Computed values

rock-salt GaP (Fm-3m)
functional: WC+SOC
calculated E_gap: 0.00 eV
experiment: GaP (sphalerite): band gap 2.3 eV

TiPd9Al2 (P4/mmm), Li at the Pd position (LiPd) (site 3 of 4), 1 in 36
functional: r2SCAN meta-GGA
substitution energy: -0.48 eV

BaAu2GaGe (I-4m2), In at the Ga position (InGa), 11.1% In
functional: GGA-PBEsol
D(E) averaged from about 0.4 eV below to about 0.4 eV above E_F: 0.475 states/eV per atom

(001) Cs2PdH2 surface (Pnnm), 16.3 Å film
functional: r2SCAN+SOC
remark: doubtful: it includes the strain energy of another functional's geometry
surface formation energy: 0.20 J/m²

In3Al3P5As (P1)
functional: r2SCAN meta-GGA
a-axis lattice constant: 4.042 Å
length of lattice vector b: 7.002 Å
unit-cell edge length c: 10.69 Å

CaZnAsCl, Te at the Cl position (TeCl) in a sheet, 1 in 8
functional: r2SCAN meta-GGA
remark: doubtful
E_vac − E_F: 5.15 eV

Y3ZnGa2 (P-3m1), neutral Y vacancy defect (VY) (next to 7 Ga and 1 Zn), 36-atom cell, from the pure elements
functional: r2SCAN+rVV10
formation energy E_f: 1.80 eV

Mo2S3Se (Pmc21), neutral S vacancy (site 2 of 3), 24-atom cell, from the pure elements
functional: r2SCAN+D3(BJ)
formation energy E_f: 3.43 eV

Li2TlCl3, (010) film, about 8 Å thick (on the ordered crystal's own axes)
functional: HSE06 hybrid DFT
ionization energy: 6.81 eV

ordered Hf2Fe2IrRhAl1.5In0.5 (Fmm2)
functional: N12
calculated E_gap: 0.00 eV

LaY2Sc2 (P4/mbm), (101) surface, 11.5 Å film
functional: AM05
remark: doubtful: it includes the strain energy of another functional's geometry
surface formation energy: 1.22 J/m²

KSr2InBr6 (R3), Te at the Br position (TeBr) (site 1 of 2), 1 in 18
functional: CAM-B3LYP
remark: doubtful
calculated maximum bandgap in the neighbourhood of the Fermi energy: 3.804 eV

La4SnSe3 (I4/mmm), (100) surface, 15.4 Å film
functional: HISS
E_vac − E_F: 2.72 eV

Cu2Ru3O8 (C2/m)
functional: GGA-PBEsol
magnetic moment: 0.10 μ_B/atom

W (Pm-3n), Pd substituting for W (12-fold site), 1 in 32
functional: r2SCAN+rVV10
D(E) averaged from about 0.4 eV below to about 0.4 eV above E_F: 0.441 states/eV per atom

(010) ordered Rb0.2K0.8F surface (C2/m), 7.6 Å film
functional: GGA-PBEsol
ionization energy: 5.58 eV

La3In4Ge (I4/mcm), neutral In-on-La antisite (10-fold site), 32-atom cell, from the pure elements
functional: optPBE-vdW
remark: doubtful: it includes the strain energy of another functional's geometry
formation energy E_f: 2.54 eV

(10-10) ScPt3Al2 surface (P63/mmc), 3.7 Å film
functional: GAM
E_vac − E_F: 4.25 eV

(11-20) LiNbO3-type LiUO3 surface, 8.1 Å film
functional: PBEsol+SOC
remark: doubtful: differences from other cells or methods may come from unequal k-meshes, smearings or other settings
maximum site-projected spin moment: 0.780 Bohr magnetons
maximum absolute m_orb over all atomic sites: 0.877 Bohr magnetons

Sc3FeSi3 (C2/m), Ti at the Sc position (TiSc) (10-fold site), 1 in 18
functional: GGA-PBEsol
substitution energy: 0.31 eV

Hf3Zr3CN3 (Cm), Ta at the Hf position (TaHf) (next to 3 N), 1 in 9
functional: GGA-PBEsol
substitution energy: 0.61 eV

VGa2Al8 (P-1)
functional: HSE06 hybrid DFT
calculated E_gap: 0.00 eV

PtZn (Pmmn)
functional: HSE06 hybrid DFT
bulk modulus K: 167 GPa

Ag2SnAsSe4 (P1)
functional: optB88-vdW
remark: doubtful: the cell's symmetry or starting geometry may have kept it from a lower structure
D(E) averaged from about 0.4 eV below to about 0.4 eV above E_F: 0.390 states/eV per atom